Computed values

Na$_{6}$Te$_{2}$O$_{8}$FCl in Fm$\bar{3}$m / MS2 / CBM effective mass 0.57 m0
Ge$_{3}$Si$_{5}$C$_{4}$ in Pm, biaxial ε$_{∥}$ = +2.4%, (100) plane / MACE-MPA-0 (machine-learned potential) (remark: doubtful: it relaxed to a cell whose proportions differ from the given one's by over 8%) / volume 14 Å3/atom
cubic Laves phase yttrium dialuminide, biaxial ε$_{∥}$ = +1%, (001) plane / PBE / crystallographic density D$_{x}$ 3.826 g cm⁻³ / ⟨d$_{NN}$⟩ 2.948 Å / shortest Al–neighbor distance in the first coordination shell 2.792 Å / maximum first-shell Al–neighbour separation r$_{max}$ 2.812 Å / strain along the (001) plane normal -0.380 % [experimental value: unstrained YAl2 (Fd-3m): density = 3.933 g/cm³ (X-ray density)]
In2GaAlP4 in R3m / B3LYP / computed direct band gap 2.029 eV